First-principles data

crystal, space group, system, functional, surface energy γ [J m⁻²]
gallium niobate (GaNbO4), "Pnc2, no. 30", "(110) surface, 8.5 Å thin film", DFT-PBEsol, 1.18